Simulation summary

SrMn2Sb2 [P-3m1], Si substituting for Sb, 1 in 12 by GAM (remark: doubtful) → net μ_spin per cell 0.111 Bohr magnetons, highest spin moment of any atom 4.183 Bohr magnetons
tetragonal AgRbC₂(110) surface [#123], 15.8 Å thin film by r2SCAN → ionization potential 5.1 eV
tetragonal Au₃AgY₂Mg₂ [#107] by r2SCAN → bulk modulus 79 GPa
Hf6VBi2 [P31m], Cd substituting for Bi, 1 in 6 by PBEsol → density of states within about 0.4 eV of the Fermi energy 0.800 states/eV per atom
cubic RhSrAs [#198] by r2SCAN → formation enthalpy -1.0 eV per atom
Ti4CuZn [P4/mmm], (110) surface, 10.3 Å film by r2SCAN → surface energy γ 2.1 J m⁻²
tetragonal Al₄IrCaSi₂ [#123], neutral antisite Si on the Al sublattice, 32-site supercell, all Δμ = 0 relative to the elemental phases by PET-OMat-S (machine-learned potential) → formation energy E_f 0.5 eV
tetragonal HgBeS₂ [#122] by PBEsol → theoretical bandgap energy 1.5 eV
rhombohedral YCaSe₂ [#166], Cl at the Se position, site fraction 1/14 by AM05 → density of states within about 0.4 eV of the Fermi energy 0.386 states/eV per atom
hexagonal NiAgS₂(112̄0) surface [#194], 8.3 Å thin film by HSE06 → theoretical bandgap energy 0.0 eV
TaIrSi [Pnma], Cd substituting for Ta, 1 in 8 by r2SCAN → lattice constant a 6.399 angstrom, cell length b 3.830 angstrom, c-axis lattice parameter 7.268 angstrom, average distance from the dopant site to its 15 nearest neighbors 2.986 angstrom, atomic volume change ΔΩ/Ω_0 1.189 %
LaN2 [C2/c] by HSE06 → density of states within about 0.2 eV of the Fermi energy 0.416 states/eV per atom
monoclinic ordered InP₀.₅Sb₀.₅ [#5] by HSE06 → formation enthalpy -0.2 eV per atom
cubic AuTi₃H₃ [#223], Sb at the Au position, site fraction 1/4 by r2SCAN → density of states within about 0.4 eV of the Fermi energy 0.497 states/eV per atom
tetragonal OsRb₂O₄(101) surface [#121], 5.1 Å thin film by MS1 → ionization potential 3.4 eV
Ag2CdGeSe3Te [Cm] by PBEsol → V/N 27 Å^3/atom